DFT results

Formula, Case, Theory, Result
Ta in place of Hf paired with N in place of O at the 180° domain wall on (010) in polar orthorhombic (Pca21) Hf0.5Zr0.5O2, "with the tetragonal pattern kept and the polar layers in register, cations ordered in planes that alternate along c, charge 0, defect at (0, 0, 0) and (0.25, -0.25, 0.25) of the non-polar parent's cell, 3-fold O site, one defect per 53 Å² of wall", r2SCAN+rVV10, minimum bond length at Ta in the minimum-energy configuration at the domain wall 1.94 Å; AIM charge of Ta (Bader partitioning) at its optimal site at the domain wall 2.95 e; minimum bond length at N in the minimum-energy configuration at the domain wall 1.96 Å; AIM charge of N (Bader partitioning) at its optimal site at the domain wall -1.66 e; shortest bond distance around Ta in the more stable domain 1.92 Å; Bader atomic charge of Ta in the domain where it is most stable 2.92 e
"Ta on the Hf sublattice at the 180° domain boundary on (100) in polar orthorhombic HfO2 (Pca2_1, No. 29)", "with the tetragonal pattern kept and the polar layers in register, charge +1, defect at (0, 0, 0) of the non-polar parent's cell, one defect per 51 Å² of wall", r2SCAN+rVV10, minimum bond length at Ta in the minimum-energy configuration at the domain wall 1.92 Å; AIM charge of Ta (Bader partitioning) at its optimal site at the domain wall 3.04 e; shortest bond distance around Ta in the more stable domain 1.92 Å; Bader atomic charge of Ta in the domain where it is most stable 3.05 e